Computed values

Task: estimate the PBEsol result for Mg substituting for Hf (4-fold site) in Hf3Si2 (space group P4/mbm) (1 in 24).
Answer: near-Fermi-level density of states (DOS, window half-width ≈ 0.4 eV) 0.624 states/eV per atom

Q: What does r2SCAN+SOC give for orthorhombic Hf₄SiN₂ (space group Cmcm, #63)?
A: The near-Fermi-level density of states (DOS, window half-width ≈ 0.4 eV) is 0.344 states/eV per atom.

Task: estimate the HSEsol result for hexagonal Ti₃₅Sn (space group P6/mmm, #191).
Answer: near-Fermi-level density of states (DOS, window half-width ≈ 0.4 eV) 0.632 states/eV per atom

Q: What does PBEsol give for MnCo4In (space group F-43m)?
A: The near-Fermi-level density of states (DOS, window half-width ≈ 0.4 eV) is 1.177 states/eV per atom, the spin polarization ratio near the Fermi energy is -49.67 % and the maximum local spin moment is 3.330 μB.

Task: estimate the SOGGA result for a neutral Ni vacancy in CoNiGe4 (space group Fmmm) (24-atom cell).
Answer: near-Fermi-level density of states (DOS, window half-width ≈ 0.4 eV) 0.421 states/eV per atom

Q: What does LDA give for a substitutional palladium impurity at the nickel site (site 2 of 2) in rhombohedral TiNi₃Si₈ (space group R-3m, #166) (1/12 substitution)?
A: The near-Fermi-level density of states (DOS, window half-width ≈ 0.4 eV) is 0.405 states/eV per atom.

Task: estimate the PBEsol result for cubic CaCu₇O₁₂ (space group Im-3, #204).
Answer: near-Fermi-level density of states (DOS, window half-width ≈ 0.4 eV) 0.567 states/eV per atom

Task: estimate the vdW-DF-cx result for a substitutional nickel impurity at the iridium site in rhombohedral LiSr₃IrO₆ (space group R-3c, #167) (1/4 substitution).
Answer: near-Fermi-level density of states (DOS, window half-width ≈ 0.4 eV) 0.305 states/eV per atom, spin polarization ratio near the Fermi energy -44.57 %, M_tot per cell 6.998 μB and maximum local spin moment 1.215 μB

Task: estimate the r2SCAN+rVV10 result for monoclinic Mo₉NiSi₆ (space group C2, #5).
Answer: near-Fermi-level density of states (DOS, window half-width ≈ 0.4 eV) 0.568 states/eV per atom

Task: estimate the SOGGA11 result for a substitutional boron impurity at the carbon site in tetragonal Y₂RuAgC (space group P4/mmm, #123) (1/6 substitution).
Answer: near-Fermi-level density of states (DOS, window half-width ≈ 0.4 eV) 0.506 states/eV per atom

Task: estimate the HSE06 result for orthorhombic IrRh (space group Pmmn, #59).
Answer: near-Fermi-level density of states (DOS, window half-width ≈ 0.4 eV) 0.822 states/eV per atom

Q: What does SCAN give for a substitutional zinc impurity at the aluminum site (site 1 of 2) in trigonal Cu₅Al (space group P3m1, #156) (25% Zn doping)?
A: The near-Fermi-level density of states (DOS, window half-width ≈ 0.4 eV) is 0.300 states/eV per atom.

Task: estimate the r2SCAN+SOC result for orthorhombic Ba₂Pt₄Cu₅Au (space group Cmmm, #65).
Answer: near-Fermi-level density of states (DOS, window half-width ≈ 0.4 eV) 0.413 states/eV per atom and mixing enthalpy with respect to P6/mmm BaPt₂Au₃ and P6/mmm BaPt₂Cu₃ -11.65 meV per atom

Task: estimate the r2SCAN+SOC result for tetragonal Sc₄PtIn₃ (space group P4/mmm, #123).
Answer: near-Fermi-level density of states (DOS, window half-width ≈ 0.4 eV) 0.754 states/eV per atom

Q: What does r²SCAN give for a substitutional phosphorus impurity at the sulfur site (site 2 of 4) in monoclinic Y₅S₇ (space group C2/m, #12) (1/21 substitution)?
A: The near-Fermi-level density of states (DOS, window half-width ≈ 0.4 eV) is 0.126 states/eV per atom.

Task: estimate the LDA result for a neutral lanthanum monovacancy in tetragonal MgLa₂Ni₃Sb₄ (space group P-4m2, #115) (30-atom supercell).
Answer: near-Fermi-level density of states (DOS, window half-width ≈ 0.4 eV) 0.443 states/eV per atom

Q: What does optPBE-vdW give for a substitutional cadmium impurity at the gold site (8-fold site) in rhombohedral Y₃MnAu₅ (space group R-3, #148) (1/20 substitution)?
A: The near-Fermi-level density of states (DOS, window half-width ≈ 0.4 eV) is 0.643 states/eV per atom, the spin polarization ratio near the Fermi energy is -11.63 %, the M_tot per cell is 15.39 μB and the maximum local spin moment is 3.805 μB.

Task: estimate the HSE03 result for Zr2TiAl3 (space group P63/mmc).
Answer: near-Fermi-level density of states (DOS, window half-width ≈ 0.4 eV) 0.727 states/eV per atom

Q: What does PBEsol give for a neutral B-on-Ni antisite in ScIr2NiB (space group P4/mmm) (30-atom cell)?
A: The near-Fermi-level density of states (DOS, window half-width ≈ 0.4 eV) is 0.319 states/eV per atom.

Task: estimate the vdW-DF3-opt1 result for a substitutional rhodium impurity at the palladium site in PdCoO₂ delafossite (1/7 substitution).
Answer: near-Fermi-level density of states (DOS, window half-width ≈ 0.4 eV) 0.429 states/eV per atom

Q: What does PBEsol give for rhombohedral Y₄TeSe₂ (space group R-3m, #166)?
A: The near-Fermi-level density of states (DOS, window half-width ≈ 0.4 eV) is 0.605 states/eV per atom, the shear modulus (VRH average) is 33.74 GPa, the VRH-averaged elastic modulus E is 86.77 GPa, the elastic stiffness coefficient c11 is 114.9 GPa, the elastic stiffness coefficient c12 is 27.39 GPa and the elastic stiffness coefficient c13 is 54.79 GPa.

Task: estimate the HISS result for monoclinic Zr₃Co₄Ge₄ (space group C2/m, #12).
Answer: near-Fermi-level density of states (DOS, window half-width ≈ 0.4 eV) 0.320 states/eV per atom

Task: estimate the LDA result for a neutral silicon-on-iron antisite (14-fold site) in orthorhombic Fe₁₂B₅Si (space group Immm, #71) (36-atom supercell) (remark: doubtful: the cells may differ in a second way, such as a distortion that only some of them made, so their differences needn't come from the stated change).
Answer: near-Fermi-level density of states (DOS, window half-width ≈ 0.4 eV) 0.986 states/eV per atom, spin polarization ratio near the Fermi energy -26.33 %, M_tot per cell 37.05 μB and maximum local spin moment 2.108 μB

Q: What does r2SCAN+SOC give for monoclinic Ta₂NbCN₂ (space group Cm, #8)?
A: The near-Fermi-level density of states (DOS, window half-width ≈ 0.4 eV) is 0.404 states/eV per atom.

Task: estimate the HSEsol result for tetragonal SrCoGa₅ (space group P4/mmm, #123).
Answer: near-Fermi-level density of states (DOS, window half-width ≈ 0.4 eV) 0.302 states/eV per atom

Task: estimate the PBEsol result for Sc3CoGa3Ge2 (space group P31m).
Answer: near-Fermi-level density of states (DOS, window half-width ≈ 0.4 eV) 0.361 states/eV per atom

Q: What does PBEsol give for tetragonal MgZr₁₂Al₃ (space group P4/mmm, #123)?
A: The near-Fermi-level density of states (DOS, window half-width ≈ 0.4 eV) is 0.882 states/eV per atom.

Q: What does HISS give for monoclinic AgSnMnTe₃ (space group P2₁/m, #11)?
A: The near-Fermi-level density of states (DOS, window half-width ≈ 0.4 eV) is 0.275 states/eV per atom, the spin polarization ratio near the Fermi energy is 65.47 % and the maximum local spin moment is 4.447 μB.

Q: What does r2SCAN+rVV10 give for Rh substituting for Co in CaCoSi (space group P4/nmm) (1 in 8)?
A: The near-Fermi-level density of states (DOS, window half-width ≈ 0.4 eV) is 0.546 states/eV per atom.

Q: What does HSE06 give for TiSn2PtSe8 (space group P1)?
A: The near-Fermi-level density of states (DOS, window half-width ≈ 0.4 eV) is 0.182 states/eV per atom.

Q: What does PBEsol give for orthorhombic Ce₂CoIr₃B₄C₂ (space group C222, #21)?
A: The near-Fermi-level density of states (DOS, window half-width ≈ 0.4 eV) is 1.077 states/eV per atom and the mixing enthalpy with respect to I4/mmm CeIr₂B₂C and I4/mmm CeCo₂B₂C is 0.747 meV per atom.

Task: estimate the TM result for a neutral indium monovacancy in hexagonal Nb₄InGaC₂ (space group P-6m2, #187) (32-atom supercell).
Answer: near-Fermi-level density of states (DOS, window half-width ≈ 0.4 eV) 0.460 states/eV per atom